Computed values

Crystal	Symmetry	System	Method	Result
Hf<sub>3</sub>Mo<sub>2</sub>C<sub>2</sub>N<sub>3</sub>	R3m	at p = 7.5 GPa	r2SCAN+SOC	density of states within about 0.2 eV of the Fermi energy 0.360 states/eV per atom
CuTi4Al5	P4/mmm	-	DFT (LDA)	density of states within about 0.2 eV of the Fermi energy 0.729 states/eV per atom
Hf2Cr3Fe	R-3m	-	DFT-r2SCAN	density of states within about 0.2 eV of the Fermi energy 0.858 states/eV per atom; spin polarisation near the Fermi level 43.78 %; largest local spin magnetic moment μ<sub>spin</sub> 2.007 Bohr magnetons
ordered Ge<sub>1.5</sub>Si<sub>1.5</sub>C<sub>2</sub>	R3m	-	r2SCAN+rVV10	density of states within about 0.2 eV of the Fermi energy 0.203 states/eV per atom